DFT results

| formula | symmetry | functional | E − E(Pmm2) [meV per atom] |
|---|---|---|---|
| PtIrW2 | P4/mmm, #123 | RPA@r2SCAN | 48.37 |
| Pt2MoW | P4/mmm, #123 | EAM (force field) | -0.330 |